DFT (r2SCAN) predicts that BaLaAl₆ in Pmma, orthorhombic has an E_form of -0.35 eV per atom.

DFT (r2SCAN) predicts that NiCu₃Zn in Cmmm, orthorhombic has a net magnetic moment μ of 0.00 μB per atom.

DD-r2SCANH with spin-orbit coupling gives CsBi2F7 in Cmmm a calculated electronic band gap of 5.78 eV.

DFT (PBE) gives the (100) surface of NiBe in Pm-3m (no spin) a specific surface energy of 2.58 J/m2.

DFT (r2SCAN) gives La3Ni4Si4 in I4mm a cell volume per atom of 18.4 A^3/atom.

RPBE predicts that the cubic Laves phase ZrCo₂(311) surface has a nitrogen adsorption energy calculated with the RPBE functional of -1.98 eV.

DFT (r2SCAN) predicts that Ir₃P₂ in P4/nmm, tetragonal has a mass density of 12.96 g/cc, a signed distance to the hull of all other phases (positive above) of 180 meV atom⁻¹, an atomisation energy per atom of 5.99 eV per atom and an electronic density of states at the Fermi level N(EF) of 0.38 per eV per atom.

DFT (PBE) gives the (103) surface of CsCu2S2 in I4/mmm a WF of 3.97 eV.

r2SCAN+rVV10 gives YbRh in Pm-3m a mass density of 12.28 g/cc, a signed distance to the hull of all other phases (positive above) of -90 meV atom⁻¹, an atomisation energy per atom of 4.74 eV per atom and an electronic density of states at the Fermi level N(EF) of 1.79 per eV per atom.

DFT (r2SCAN) gives the Mg₂Ni₃Si(01-12) surface in R-3m, rhombohedral (NM calculation) a specific surface energy of 1.90 J/m2.

r2SCAN+rVV10 predicts that Li₂CdCl₄ in R-3m, rhombohedral has an E_form of -1.74 eV per atom.

r2SCAN+rVV10 gives the Lu₄In₂Se₇(001) surface in Amm2, orthorhombic a specific surface energy of 0.54 J/m2.